First-principles data

| Crystal | Space group | System | Theory | Remark | Highest zone-center phonon frequency [cm-1] |
|---|---|---|---|---|---|
| Ag2PdS2 | Cmc21 | on the lattice of Na2PdS2 | SevenNet-l3i5 (machine-learned potential) | without LO-TO splitting | 304 |